Calculated properties

BaMnSe₃ [C2/c] by r²SCAN+rVV10 → Ba 5p orbital occupancy per atom 6.0, VBM-referenced center of mass of the occupied Ba 5p partial DOS -13.24 eV, Mn 3d orbital occupancy per atom 5.3, VBM-referenced center of mass of the occupied Mn 3d partial DOS -3.58 eV, Se 4p orbital occupancy per atom 4.8, VBM-referenced center of mass of the occupied Se 4p partial DOS -2.74 eV
CsCo₂AsBr₈ [R3̄] by r²SCAN+U+rVV10 → Cs 5p orbital occupancy per atom 6.0, VBM-referenced center of mass of the occupied Cs 5p partial DOS -6.76 eV, Co 3d orbital occupancy per atom 7.3, VBM-referenced center of mass of the occupied Co 3d partial DOS -3.48 eV, As 4s orbital occupancy per atom 2.0, VBM-referenced center of mass of the occupied As 4s partial DOS -9.80 eV
La₂Co₃RuSi₄ [P4̄m2] by r²SCAN → Ru 4d orbital occupancy per atom 7.5, mean energy of the filled ruthenium 4d states measured from the Fermi level -2.86 eV, Si 3p orbital occupancy per atom 2.9, mean energy of the filled silicon 3p states measured from the Fermi level -3.33 eV
Ca₂Au₂GaAl₃ [Cm] by r²SCAN → Au 5d orbital occupancy per atom 9.6, mean energy of the filled gold 5d states measured from the Fermi level -5.60 eV, Ga 4s orbital occupancy per atom 1.3, mean energy of the filled gallium 4s states measured from the Fermi level -6.38 eV, Ga 4p orbital occupancy per atom 2.6, mean energy of the filled gallium 4p states measured from the Fermi level -2.82 eV
Sr₂Au₄In₂Al [I4/mmm] by r²SCAN → Au 5d orbital occupancy per atom 9.7, mean energy of the filled gold 5d states measured from the Fermi level -4.75 eV, In 5s orbital occupancy per atom 1.4, mean energy of the filled indium 5s states measured from the Fermi level -5.41 eV, In 5p orbital occupancy per atom 2.4, mean energy of the filled indium 5p states measured from the Fermi level -2.94 eV
V₂Os₃Si₂ [R3m] by r²SCAN → V 3d orbital occupancy per atom 3.8, mean energy of the filled vanadium 3d states measured from the Fermi level -2.44 eV, Os 5d orbital occupancy per atom 7.1, mean energy of the filled osmium 5d states measured from the Fermi level -3.17 eV, Si 3p orbital occupancy per atom 2.9, mean energy of the filled silicon 3p states measured from the Fermi level -4.29 eV
SrP₅ [P2₁/m] by r²SCAN → P 3p orbital occupancy per atom 3.6, mean energy of the filled phosphorus 3p states measured from the Fermi level -3.70 eV
LaYRuPd [F4̄3m] by r²SCAN → Ru 4d orbital occupancy per atom 7.5, mean energy of the filled ruthenium 4d states measured from the Fermi level -1.40 eV, Pd 4d orbital occupancy per atom 9.2, mean energy of the filled palladium 4d states measured from the Fermi level -3.21 eV
LaIrPdP₂ [P4/nmm] by r²SCAN → La 5d orbital occupancy per atom 2.2, mean energy of the filled lanthanum 5d states measured from the Fermi level -3.15 eV, La 4f orbital occupancy per atom 0.2, mean energy of the filled lanthanum 4f states measured from the Fermi level -2.11 eV, Ir 5d orbital occupancy per atom 7.9, mean energy of the filled iridium 5d states measured from the Fermi level -3.71 eV
C15H15BrO3 [P21] by r²SCAN+rVV10 → Br 4p orbital occupancy per atom 5.0, VBM-referenced center of mass of the occupied Br 4p partial DOS -3.03 eV
SrTe₂ [I4/mcm] by r²SCAN+rVV10 → Te 5s orbital occupancy per atom 1.9, VBM-referenced center of mass of the occupied Te 5s partial DOS -11.35 eV, Te 5p orbital occupancy per atom 4.7, VBM-referenced center of mass of the occupied Te 5p partial DOS -2.86 eV
KPdZrF₇ [Pnna] by r²SCAN → K 3p orbital occupancy per atom 6.0, VBM-referenced center of mass of the occupied K 3p partial DOS -10.99 eV, Pd 4d orbital occupancy per atom 8.3, VBM-referenced center of mass of the occupied Pd 4d partial DOS -1.46 eV, Zr 4d orbital occupancy per atom 1.5, VBM-referenced center of mass of the occupied Zr 4d partial DOS -4.60 eV